{"formula": "Ca4NSn2", "sg": "I41/amd", "case": "C on the N site (C_N), 1 in every 4 substituted", "xc": "MACE-MPA-0 (machine-learned potential)", "substitutional energy [eV]": 2.78}
{"formula": "Ag3Ca5", "sg": "Fmmm", "case": "neutral Ag vacancy (V_Ag) (10-fold site), supercell of 32 atoms, under silver-rich conditions", "xc": "DFT (r2SCAN)", "formation energy E_f [eV]": 1.09}
{"formula": "beta-AgGaO2", "case": "Pb on the Ga site (Pb_Ga), 1 in every 8 substituted", "xc": "DFT (LDA)", "remark": "doubtful: it includes the strain energy of another functional's geometry", "substitutional energy [eV]": 3.11}
{"formula": "Cl4Cu", "sg": "C2/m", "xc": "HSE06+D3(BJ)", "magnetization M [Bohr magnetons per atom]": 0.20}
{"formula": "As2CuYb(100) surface", "sg": "P4/nmm", "case": "7.8 Å slab", "xc": "hybrid DFT (HSE06)", "density of electronic states g(E) within roughly 0.2 eV on either side of the Fermi level [states/eV per atom]": 0.366}
{"formula": "MoRu6", "sg": "C2/m", "case": "(100) surface, 8.4 Å film", "xc": "DFT (r2SCAN)", "density of electronic states g(E) within roughly 0.2 eV on either side of the Fermi level [states/eV per atom]": 1.052}
{"formula": "MoRh2Co", "sg": "I4/mmm", "case": "(100) surface, 7.5 Å film", "xc": "DFT (LDA)", "remark": "doubtful: it includes the strain energy of another functional's geometry", "surface energy γ [J/m2]": 3.40}
{"formula": "Ba2Ir3RhSn4", "sg": "P-4m2", "case": "neutral Ba vacancy (V_Ba), vs. pure elements, 30 atoms/cell", "xc": "DFT-PBEsol", "formation energy E_f [eV]": 3.57}
{"formula": "Hf3In3Pd2(10-10) surface", "sg": "P-62m", "case": "12.9 Å slab", "xc": "DFT-PBEsol", "surface energy γ [J/m2]": 1.85}
{"formula": "SnTi2V(110) surface", "sg": "P4/mmm", "case": "11.7 Å slab", "xc": "DFT (LDA)", "WF [eV]": 4.76}
{"formula": "Cl6Cs2FeLi", "case": "(110) surface slab, approximately 14 Å thick, with F on the outermost Cl sites", "xc": "hybrid DFT (HSE06)", "magnetization M [Bohr magnetons per atom]": 0.50}
{"formula": "BrIPb", "sg": "R-3m", "case": "Cl on the I site (Cl_I), 1 in every 8 substituted", "xc": "r2SCAN+rVV10", "lattice parameter a [angstrom]": 4.491, "cell length c [angstrom]": 39.22, "average nearest-neighbor distance at the 3-coordinate dopant site [angstrom]": 2.915, "relative change in volume per atom [%]": -1.564}
{"formula": "MoPtPd", "sg": "Imm2", "case": "(010) surface, 9.8 Å film", "xc": "DFT-PBEsol", "surface energy γ [J/m2]": 2.96}
{"formula": "AlAsGaN(110) surface", "sg": "Pmn21", "case": "12.6 Å slab", "xc": "hybrid DFT (HSE06)", "remark": "doubtful: it includes the strain energy of another functional's geometry", "surface energy γ [J/m2]": 0.73}
{"formula": "Ca2YAg", "sg": "P4mm", "case": "neutral Y vacancy, 32-atom cell", "xc": "DFT-PBEsol", "density of electronic states g(E) within roughly 0.4 eV on either side of the Fermi level [states/eV per atom]": 1.118}
{"formula": "La6PS5", "sg": "C2/m", "xc": "N12", "density of electronic states g(E) within roughly 0.4 eV on either side of the Fermi level [states/eV per atom]": 0.714}
{"formula": "CdS5SeZn5", "sg": "P2", "xc": "DFT (r2SCAN)", "incompressibility [GPa]": 73}
{"formula": "FePtMn6", "sg": "P-6m2", "xc": "DFT-PBEsol", "formation enthalpy [eV atom⁻¹]": -0.10}
{"formula": "AgBa5(110) surface", "sg": "P4/mmm", "case": "8.8 Å slab", "xc": "MACE-MPA-0 (machine-learned potential)", "surface energy γ [J/m2]": 0.28}
{"formula": "U2SiGeO8", "sg": "I-4", "xc": "hybrid DFT (HSE06)", "remark": "doubtful: it includes the strain energy of another functional's geometry", "formation enthalpy [eV atom⁻¹]": -2.94}
{"formula": "GeSi5Sn6", "sg": "Pm", "case": "neutral antisite Si on the Sn sublattice (Si_Sn) (site 5 of 6), 24-atom simulation cell", "xc": "hybrid DFT (HSE06)", "density of electronic states g(E) within roughly 0.4 eV on either side of the Fermi level [states/eV per atom]": 0.024}
{"formula": "ordered Ba0.5Ca0.5Pd5", "sg": "Pmmm", "case": "neutral Pd vacancy (V_Pd) (site 4 of 5), vs. pure elements, 24 atoms/cell", "xc": "DFT-PBEsol", "formation energy E_f [eV]": 0.98}
{"formula": "Zr6AlAs2", "sg": "P-62m", "case": "(10-10) surface, 12.7 Å film", "xc": "DFT-PBEsol", "density of electronic states g(E) within roughly 0.2 eV on either side of the Fermi level [states/eV per atom]": 1.016}
{"formula": "NbSc2Si2", "sg": "P4/mbm", "case": "Zr on the Sc site (Zr_Sc), 1 in every 12 substituted", "xc": "hybrid DFT (HSE06)", "density of electronic states g(E) within roughly 0.4 eV on either side of the Fermi level [states/eV per atom]": 0.543}